Calculated properties

| Crystal | Symmetry | Case | Theory | Remark | Result | experiment |
|---|---|---|---|---|---|---|
| LTO lanthanum cuprate | - | strontium-on-lanthanum substitution, 1-in-8 replacement | WC | doubtful: it includes the strain energy of another functional's geometry | substitution energy 1.81 eV | - |
| FeRuRh8Ni2 intermetallic | Cm | - | DFT-PBEsol | - | density of states within about 0.4 eV of the Fermi level 1.399 states/eV per atom; spin polarisation near the Fermi level 4.21 %; largest spin moment on one atom 2.899 μB; energy of mixing from RuRh4Ni and FeRh4Ni in the Amm2 structure -3.260 meV/atom | - |
| strontium iridium silicide SrIr2Si2 | P4/nmm | (100) surface, 6.2 Å thick film | DFT-r2SCAN | - | density of states within about 0.2 eV of the Fermi level 0.430 states/eV per atom | - |
| Al8P3As4Sb | Pm | neutral arsenic vacancy (site 3 of 4), calculated in a cell of 64 atoms | DFT-PBEsol | - | net spin moment of the cell 1 μB; largest spin moment on one atom 0.137 μB | - |
| ZrW2MoSe5S3 | Pm | - | HSE06+D3(BJ) | doubtful: it includes the strain energy of another functional's geometry | formation energy -0.86 eV/atom | - |
| ScCu4In3O8 | P2/m | S substituting for O (site 2 of 4), 1 in 16 | DFT-PBEsol | - | substitution energy 2.60 eV | - |
| Be2Zn3SSe4 (100) surface | I-4m2 | 5.7 Å thick film | r2SCAN+rVV10 | - | ionization potential 5.78 eV | - |
| isoferroplatinum (FePt3) | - | - | r2SCAN+SOC | not the ground state | density of states within about 0.4 eV of the Fermi level 0.835 states/eV per atom; largest spin moment on one atom 3.514 μB; largest orbital moment on one atom, in size 0.078 μB | ordered moment = 3.3 μB (Cu3Au type, for Fe, atomically ordered, neutron diffraction) |